Simulation summary

| formula | case | method | Sn displacement from the ideal lattice site [Å] |
|---|---|---|---|
| aluminum arsenide (AlAs) | point defect Sn<sub>Al</sub>, charge +1 | DFT-r2SCAN | 0.00 |